Computed values

r2SCAN+SOC predicts that BaVN3 (space group Cmcm) has an enthalpy of formation of -1.0 eV atom⁻¹. r2SCAN gives AgTlSe2O8 (space group C2/m) a calculated energy gap of 0.5 eV.